Calculated properties

InCo₃Y₃ (space group Cmcm) / PBEsol (remark: doubtful: two programs disagree under PBEsol) / maximum local spin moment 0.456 μ_B
Ni4Cu5Ru3 (space group P3m1) / HSE03 / density of states within about 0.4 eV of the Fermi energy 0.417 states/eV per atom / spin polarization ratio near the Fermi energy -46.42 % / maximum local spin moment 1.607 μ_B
Rb₃Cl₂Br (space group P3̄m1) / PBEsol+D3 / modulus of rigidity (Hill average) 7.30 GPa / aggregate Young's modulus Y (VRH) 18.81 GPa / second-order elastic constant C11 24.23 GPa / second-order elastic constant C12 8.39 GPa / second-order elastic constant C13 12.06 GPa
SrCu2O2 (space group I41/amd) / PBEsol / conduction-band effective mass 0.30 m_e